Q: What does r²SCAN+rVV10 give for Au1 Br3 Li2 (space group R3̄m)?
A: The E_form is -1.15 eV atom⁻¹.

Q: What does DFT (PBE) give for Be2 Li10 O7 (space group P1̄)?
A: The signed distance to the hull of all other phases (positive above) is 15 meV atom⁻¹.

Q: What does HSE06 hybrid DFT give for Ge1 Hg1 S4 Zn1 (space group P4̄2c)?
A: The E_form is -0.50 eV atom⁻¹.

Q: What does r2SCAN meta-GGA give for O6 Se1 Te1 (space group R3̄)?
A: The E_form is -0.55 eV atom⁻¹.

Task: estimate the r²SCAN+U result for Sr2La4Ni3O11 (space group Immm).
Answer: E_form -2.83 eV atom⁻¹

Q: What does r2SCAN meta-GGA give for Ag1 Cu1 F3 (space group P1̄)?
A: The computed band-gap energy is 1.34 eV.

Task: estimate the r2SCAN meta-GGA result for As1 Li1 Sr1 (space group Pnma).
Answer: magnetization M 0.00 μB/atom

Task: estimate the HSE06 hybrid DFT result for Hg3 Lu2 O8 Sr2 (space group R3̄m).
Answer: computed Eg^dir 3.88 eV

Task: estimate the r²SCAN+U result for Mo6 O27 Os2 Rb2 (space group P1̄).
Answer: E_form -1.75 eV atom⁻¹

Q: What does PBE0 give for Cs1 F5 Hf1 (space group Amm2)?
A: The E_form is -3.68 eV atom⁻¹.

Q: What does r2SCAN meta-GGA give for Li3 Lu1 P2 (space group P3̄m1)?
A: The mean atomic volume is 15.5 Å3/atom.

Q: What does DFT (PBE) give for Ga1 Pt2 Zr1 (space group P6₃/mmc)?
A: The mass per unit volume is 13.02 g/cm3, the signed distance to the hull of all other phases (positive above) is -42 meV atom⁻¹, the cohesive energy per atom is 5.96 eV atom⁻¹ and the density of states at the Fermi energy is 0.57 per eV per atom.

Task: estimate the r2SCAN meta-GGA result for NaRe3O2N4 (space group C2/c).
Answer: mass per unit volume 8.74 g/cm3, signed distance to the hull of all other phases (positive above) 42 meV atom⁻¹ and cohesive energy per atom 5.54 eV atom⁻¹

Q: What does r²SCAN+U give for Ca2 Co1 Ga1 O5 (space group P1)?
A: The mass per unit volume is 4.42 g/cm3 and the signed distance to the hull of all other phases (positive above) is 32 meV atom⁻¹.

Task: estimate the PET-OMat, quasi-harmonic to first order (on a structure that the potential relaxed and DFT didn't) result for Cs1 O6 Sb1 U1 (space group Imma).
Answer: average linear thermal expansion coefficient at 300 K (machine-learning potential) 5.5 ppm/K, average coefficient of linear thermal expansion between 300 and 1000 K from a machine-learned interatomic potential 6.8 ppm/K, Grüneisen parameter γ at 300 K (MLIP) 0.74, linear thermal expansion coefficient along the a axis at 300 K from a machine-learning potential 10.1 ppm/K, coefficient of thermal expansion in the b direction at 300 K calculated with a machine learning interatomic potential -0.6 ppm/K and MLIP-predicted c-axis CTE at 300 K 7.1 ppm/K

Task: estimate the r²SCAN+rVV10 result for tantalum oxytrifluoride (space group I4̄).
Answer: E_form -3.39 eV atom⁻¹